First-principles data

According to r2SCAN meta-GGA, ZrTiAl2 (P4/mmm) has a permittivity at 633 nm (ε1) of 0.07 and a permittivity at 633 nm (ε2) of 17.

According to r2SCAN meta-GGA, HfNbSn (I4/mmm) has a permittivity at 633 nm (ε1) of 2.5 and a permittivity at 633 nm (ε2) of 24.